According to HSE, an added B atom (bonded to 3 Si at 2.03 to 2.09 Å; 1.1 Å into the Si from the interface) at a Si dangling bond (backed by three Si, a model of the Pb1 centre) with B in place of the Si (charge 0; 1.1 Å into the Si from the interface) in a stack of (001)Si/SiO$_{2}$ structure (remark: one small model of the interface) has an IAO partial charge on B in the ground state of -0.50 e.